Computed values

DFT (PBEsol) gives Ga3Co4Fe [#123] a net spin moment of 0.66 Bohr magnetons per atom.
DFT (PBEsol) predicts that AlIn5N3Sb3 [#38] has a mass density of 6.860 g/cm3, an average distance from each atom to its closest neighbor of 2.331 angstrom, a lattice parameter along the a axis of 15.71 angstrom, a b of 5.301 angstrom, a length of lattice vector c of 5.862 angstrom and an average N-site bond length (6 nearest neighbors) of 2.505 angstrom.
DFT (PBEsol) gives ZnLi3Sc4 [#123] an electronic DOS in a window of about ±0.2 eV centered on the Fermi energy of 1.345 states/eV per atom, an arithmetic mean of the Voigt and Reuss shear moduli of 22.31 GPa, a Young's modulus (Voigt–Reuss–Hill average) of 57.25 GPa, a single-crystal elastic constant C11 of 64.91 GPa, a single-crystal elastic constant C12 of 38.76 GPa and a single-crystal elastic constant C13 of 35.43 GPa.
DFT (PBEsol) predicts that RuGe2 [#64] has a volume per atom of 16.0 Å³/atom.